Q: What does HSE06 on r²SCAN geometries give for an O atom (neighbours In at 2.06 Å (which has 5 O), In at 2.11 Å (5 O), In at 2.11 Å (6 O); 2.98 Å from the defect) at an O vacancy holding one H (charge +1; as H on metal; the missing O was bonded to 4 In; nearest metals In at 2.1 Å, In at 2.2 Å, In at 2.3 Å, In at 2.6 Å and In at 3.5 Å) in amorphous In-Ga-Zn oxide (In:Ga:Zn = 10:1:1) (remark: such values missed their lab check; a learned potential made the glass)?
A: The C_Q(¹⁷O) is 5.72 MHz and the asymmetry ηQ of the quadrupole coupling tensor is 0.64.

Task: estimate the HSE06 result for Sn incorporated on the Hf sublattice (Sn_{Hf}) in monoclinic HfO₂ (charge -1, spin 1/2, about C1 symmetry, nucleus: O with 3 Hf at 2.09 to 2.21 Å and 1 Sn at 2.36 Å, 2.36 Å from the atom with the most spin) (remark: this charge is never the stable one).
Answer: ¹⁷O Fermi contact term -61.5 MHz, uniaxial hyperfine constant b of the oxygen-17 nucleus (A∥ = a + 2b) -6.15 MHz, electric quadrupole interaction constant eQV_zz/h of O-17 -1.34 MHz, asymmetry of the EFG tensor 0.19, net spin within the atom's Voronoi cell 0.056 electrons and Ns↑ − Ns↓ in the atom's PAW sphere 0.007 electrons

Q: What does r2SCAN give for Cd incorporated on the Si sublattice (Cd_{Si}) in α-Si₃N₄ (space group No. 159) (on the 6c site with 4 N neighbours at a mean 1.73 Å)?
A: The QTAIM charge of the Cd atom with the defect in the 0 charge state is 1.14 e and the QTAIM charge of the Cd atom with the defect in the -2 charge state is 1.09 e.

Task: estimate the RPBE ΔSCF on r²SCAN+rVV10 geometries result for a surface Mo atom (bonded to 10 Mo, and to F of the adsorbate; level with the adsorbate-free surface's top heavy atom; one of 3 alike) beside adsorbed atomic F on Mo(110) (clean surface) (coverage 0.89 per nm²) (remark: its lab check passed, but had no case like this).
Answer: binding energy Eb of the molybdenum 3d5/2 level with respect to the Fermi energy after calibration to one experimental line 227.80 eV and ΔEB(Mo 3d5/2) relative to the substrate line -0.10 eV

Task: estimate the HSE06 result for an Al–N defect pair (Al_{Zn}–N_{O}) in InGaZnO₄ (space group No. 10) (with its cations ordered, in its lowest form at each charge) (remark: not checked against measurements).
Answer: relaxation volume in charge state 0 -4.5 Å3, formation energy sensitivity to equibiaxial tensile strain in the (001) plane for the defect with charge 0, ∂E_form/∂ε 66 meV/% and strain derivative of the defect formation energy under uniaxial tension along [100], charge state 0 26 meV/%

Task: estimate the r2SCAN result for lanthanum-doped wurtzite Al₀.₇₅Sc₀.₂₅N (8.33% of cation sites) ((0001) film at +3% biaxial strain, one quasi-random Al32Sc12La4N48 cell, single domain) (remark: not checked against measurements).
Answer: elastic stiffness constant C11 241 GPa, elastic stiffness constant C12 112 GPa, elastic stiffness constant C13 115 GPa, elastic stiffness constant C33 179 GPa and elastic stiffness constant C44 97 GPa

Task: estimate the transition-state theory on rev-vdW-DF2//r²SCAN+rVV10 result for the reaction CH3* + H* → CH4(g) (recombinative desorption) at the two atoms of one dimer (Ge-CH3 and Ge-H) on Ge(001)-(2×1):H surface, apart from the reacting sites (2.56 nm² cell) (remark: r2SCAN+rVV10 missed its lab check on barriers).
Answer: base-10 logarithm of the barrier-crossing rate constant in s⁻¹ at 300 °C -4.6, base-10 logarithm of the barrier-crossing rate constant in s⁻¹ at 400 °C -1.9 and base-10 logarithm of the barrier-crossing rate constant in s⁻¹ at 500 °C 0.2

Q: What does optB88-vdW//r²SCAN+rVV10 give for the reaction Hf(NMe2)4 → Hf(NMe2)3* + NMe2* (Hf(NMe2)4 = tetrakis(dimethylamido)hafnium) at a full inhibitor layer of (dimethylamino)dimethyl(octyl)silane (bound by SiMe2(nOct)(NMe2) → SiC12H28N* + ½ H2; 1.3 per nm²) on bare Cu(111) (1.48 nm² cell) (remark: not checked against measurements; an unconfirmed saddle; the inhibitors move aside, over an unknown barrier)?
A: The ΔETS (vs. separated reactants) is 0.39 eV and the activation barrier relative to the adsorbed state is 1.39 eV.

Q: What does one-shot HSE06 on r²SCAN+rVV10 orbitals and geometries give for a free-standing wurtzite (P6_3mc) GaN(11-20) slab with 10 cation layers (at -2% biaxial strain, bare) (remark: not checked against measurements; the k-mesh can miss a band edge)?
A: The two-surface average ionization energy (IE) is 6.57 eV, the mean electron affinity of the two faces is 3.49 eV and the theoretical bandgap (counting any surface states) is 3.08 eV.

Task: estimate the rev-vdW-DF2 result for an ordered monolayer of the phosphonic acid C12H24F3O3P (R-PO(OH)2 → RPO3H* + ½ H2, R = 12,12,12-trifluorododecyl) on unmodified ruthenium (0001) (3.97 molecules per nm², 1 per cell) (remark: this kind of calculation missed its lab check; such tilts were far too large).
Answer: tail tilt angle θ from the surface normal 45 °

Q: What does HSE06 give for Mo substituting for Si in free-standing monolayer MoSi₂N₄ (remark: such values missed their lab check)?
A: The donor level (+1/0) above Ev is 0.15 eV, the donor level (+1/0) below Ec is 2.13 eV and the position of the +1/0 defect transition level relative to E_vac is -5.64 eV.

Q: What does ωB97M-V//PBE0-D3(BJ) give for the gas-phase reaction MnCp(CO)2(N2) → MnCp(CO)2 + N2 (remark: this method missed its lab check; unsure, as CCSD(T) disagrees; a ground state's spin is unsure)?
A: The enthalpy of bond dissociation at 298 K is 77.3 kJ mol⁻¹, the free energy change ΔG for the reaction at 298 K, 1 bar is 26 kJ mol⁻¹, the free energy change ΔG for the reaction at 500 K, 1 bar is -9 kJ mol⁻¹ and the free energy change ΔG for the reaction at 700 K, 1 bar is -44 kJ mol⁻¹.

Q: What does CCSD(T)//ωB97X-D3(BJ) give for the dissociative attachment of a free electron to SF₃Cl (gas phase, products SF₂Cl⁻ and F) (remark: not checked against measurements)?
A: The thermodynamic threshold energy at 0 K is 0.24 eV.

Q: What does scalar-relativistic PBE0 give for an isolated neutral Cl–Nb atom pair (lowest electronic state found, head-on collision, by centre-of-mass energy) (remark: not checked against measurements)?
A: The minimum approach distance at an energy of 1000 eV is 0.544 angstrom and the minimum approach distance at an energy of 3000 eV is 0.3716 angstrom.

Task: estimate the r²SCAN+rVV10 result for the reaction Si-O + H2S → Si-SH + H-O of one molecule with one Si-O bond in non-crystalline SiO₂ (at the bond with the lowest transition state found) (remark: barely checked against measurements; a learned potential made the glass; probably about 0.2 eV too low, to judge by coupled cluster on molecules).
Answer: activation energy Ea from the lowest-energy pre-reaction state at the bond 1.41 eV

Task: estimate the CCSD(T)//ωB97X-D3(BJ) result for the loss of OH from SnH₂(OH) to give SnH₂ in the gas phase (remark: not checked against measurements).
Answer: bond dissociation energy D_0 2.73 eV